DFT results

Formula	Case	Method	Remark	Arrhenius activation energy of the reaction from the adsorbed state (250 °C) [eV]	Log10 of the rate constant of the reaction from the adsorbed state in s⁻¹ (250 °C)
a-SiO₂ slab with 4.1 surface OH per nm²	reaction O-H* + Ru(acac)3 → O-Ru(acac)2* + Hacac (Ru(acac)3 = tris(acetylacetonato)ruthenium) at a full inhibitor layer of (dimethylamino)trimethylsilane (bound by SiMe3(NMe2) + H* → SiC3H9* + C2H7N; 2.8 per nm²), less one molecule per cell,, cell footprint 1.45 nm², gas pressure set to 10 Pa	transition-state theory on optB88-vdW//r2SCAN+rVV10	not checked against measurements; crowded by its periodic images; from a constrained structure, not a true saddle; one patch of a glass that a learned potential made; the slab has a lower form; the top may be a constrained point on the way into the layer; with estimated vibrations	1.83	-7.1